We ran LDA on polar orthorhombic (Pca21) ZrO2 with Si on 6.25% of the cation sites ((001) film at -2% biaxial strain, one quasi-random Zr30Si2O64 cell, single domain, axis 1 the long one and 3 along the polarization as counted from fluorite) (remark: not checked against measurements; functionals disagree widely) and found that its e33 is -1.96 C/m2. When wurtzite GaN doped with 25% Fe on the cation sites (zero stress, one Ga36Fe12N48 special quasirandom structure (SQS), single-domain) is calculated with r²SCAN+rVV10 (remark: not checked against measurements; the gap is narrow, which makes responses unsure; an electronic state is unsure), the e33 is 0.81 C/m2, the e31 is -0.42 C/m2, the e15 is -0.24 C/m2 and the effective thin-film piezoelectric coefficient e31,f is -0.68 C/m2. When polar orthorhombic (Pca21) HfO2 with Y on 6.25% of the cation sites and compensating vacancies on 1.56% of the O sites ((111) layer strained biaxially by -2%, random alloy modelled by a single Hf30Y2O63 SQS, no domain walls, long axis as 1 and polarization direction as 3, fluorite taken as the nonpolar reference) is calculated with GGA-PBEsol (remark: not checked against measurements), the e33 is -1.54 C/m2, the e31 is -0.91 C/m2, the e32 is -1.39 C/m2, the e15 is -0.09 C/m2 and the e24 is 0.73 C/m2. We ran r²SCAN on wurtzite GaN with Be on 8.33% of the cation sites and Sn on 8.33% of the cation sites (stress-free, one quasi-random Ga40Be4Sn4N48 cell, single domain) (remark: not checked against measurements) and found that its e33 is 0.74 C/m2, its e31 is -0.41 C/m2, its e15 is -0.27 C/m2 and its effective thin-film piezoelectric coefficient e31,f is -0.59 C/m2. When the polar Pca2₁ phase of Hf0.5Zr0.5O2 with 6.25 cat.% Ce ((001) layer strained biaxially by +2%, random alloy modelled by a single Hf15Zr15Ce2O64 SQS, no domain walls, long axis as 1 and polarization direction as 3, fluorite taken as the nonpolar reference) is calculated with LDA (remark: not checked against measurements), the e33 is -2.25 C/m2, the e31 is -2.17 C/m2, the e32 is -1.76 C/m2, the e15 is -0.38 C/m2 and the e24 is 0.58 C/m2. We ran r²SCAN+rVV10 on wurtzite GaN doped with 33.3% Er on the cation sites (zero stress, one Ga32Er16N48 special quasirandom structure (SQS), single-domain) (remark: not checked against measurements) and found that its e33 is 1.80 C/m2, its e31 is -0.63 C/m2, its e15 is -0.33 C/m2 and its effective thin-film piezoelectric coefficient e31,f is -1.61 C/m2. We ran LDA on wurtzite AlN alloyed with Ca and Zr at 8.33% and 8.33% of the cation sites, respectively ((0001) layer biaxially strained by -1%, one quasi-random Al40Ca4Zr4N48 structure, one polar domain) (remark: not checked against measurements) and found that its e33 is 1.67 C/m2, its e31 is -0.76 C/m2, its e15 is -0.48 C/m2 and its effective thin-film piezoelectric coefficient e31,f is -1.46 C/m2. When wurtzite Al0.83Sc0.17N doped with 2.08% Lu on the cation sites (zero stress, one Al39Sc8LuN48 special quasirandom structure (SQS), single-domain) is calculated with r²SCAN+rVV10 (remark: not checked against measurements), the e33 is 1.95 C/m2, the e31 is -0.68 C/m2, the e15 is -0.30 C/m2 and the effective thin-film piezoelectric coefficient e31,f is -1.56 C/m2. When wurtzite AlN alloyed with Sr and Hf at 4.17% and 4.17% of the cation sites, respectively (zero stress, one Al44Sr2Hf2N48 special quasirandom structure (SQS), single-domain) is calculated with LDA (remark: not checked against measurements), the e33 is 1.84 C/m2, the e31 is -0.64 C/m2, the e15 is -0.40 C/m2 and the effective thin-film piezoelectric coefficient e31,f is -1.33 C/m2. When polar orthorhombic (Pca21) ZrO2 with N on 3.12% of the anion sites and H on 3.12% of the anion sites (cell and ions relaxed to zero stress, Zr32O60N2H2 cell, single-domain state, 1 along the long axis, 3 along P measured from the fluorite phase) is calculated with r²SCAN+rVV10 (remark: not checked against measurements), the e33 is -1.23 C/m2, the e31 is -1.46 C/m2, the e32 is -1.75 C/m2, the e15 is -0.21 C/m2 and the e24 is 0.66 C/m2. We ran r²SCAN+rVV10 on wurtzite GaN doped with 25% Sc on the cation sites, with the dopants aligned in continuous columns along the c axis (fully relaxed Ga36Sc12N48 supercell, single-domain) (remark: not checked against measurements) and found that its e33 is 1.40 C/m2, its e31 is -0.50 C/m2, its e15 is -0.29 C/m2 and its effective thin-film piezoelectric coefficient e31,f is -1.08 C/m2. When wurtzite BeO doped with 41.7% Zn on the cation sites (zero stress, one Be28Zn20O48 special quasirandom structure (SQS), single-domain) is calculated with LDA (remark: not checked against measurements), the e33 is 0.90 C/m2, the e31 is -0.47 C/m2, the e15 is -0.30 C/m2 and the effective thin-film piezoelectric coefficient e31,f is -0.78 C/m2. We ran GGA-PBEsol on wurtzite Al0.75Sc0.25N:Zr with 6.25% cation-site substitution and 2.08% of cation sites vacant for charge compensation ((0001) layer biaxially strained by -2%, one quasi-random Al32Sc12Zr3N48 structure, one polar domain) (remark: not checked against measurements) and found that its e33 is 2.40 C/m2, its e31 is -0.75 C/m2, its e15 is -0.37 C/m2 and its effective thin-film piezoelectric coefficient e31,f is -2.15 C/m2. When polar orthorhombic (Pca21) Hf0.5Zr0.5O2 with Cd on 3.12% of the cation sites and compensating vacancies on 1.56% of the O sites (fully relaxed (zero stress), one Zr16Hf15CdO63 SQS realization, single ferroelectric domain, Voigt axes 1 ∥ long lattice vector and 3 ∥ P counted from fluorite) is calculated with r²SCAN (remark: not checked against measurements), the e33 is -1.18 C/m2, the e31 is -1.60 C/m2, the e32 is -1.59 C/m2, the e15 is -0.23 C/m2 and the e24 is 0.64 C/m2. When wurtzite AlN with Mg on 8.33% of the cation sites and Hf on 8.33% of the cation sites ((0001) film at -3% biaxial strain, one quasi-random Al40Mg4Hf4N48 cell, single domain) is calculated with LDA (remark: not checked against measurements), the e33 is 1.42 C/m2, the e31 is -0.85 C/m2, the e15 is -0.59 C/m2 and the effective thin-film piezoelectric coefficient e31,f is -1.34 C/m2. We ran GGA-PBEsol on wurtzite AlN alloyed with Be and Ge at 25% and 25% of the cation sites, respectively (zero stress, one Al24Be12Ge12N48 special quasirandom structure (SQS), single-domain) (remark: not checked against measurements) and found that its e33 is 1.05 C/m2, its e31 is -0.41 C/m2, its e15 is -0.24 C/m2 and its effective thin-film piezoelectric coefficient e31,f is -0.67 C/m2.